face-centered cubic Pt | DFT-PBEsol | bulk modulus: 290 GPa [experiment: bulk modulus 278.3 GPa (298 K, isothermal)]
Sc5S2 (001) surface [C2/c], 12.4 Å slab | r²SCAN+D3(BJ) | electronic density of states near the Fermi level (within about 0.2 eV): 1.091 states/eV per atom